* Ag3Se2TaTe2 (space group Cmm2): WC (remark: doubtful: it includes the strain energy of another functional's geometry) formation energy per atom -0.3 eV/atom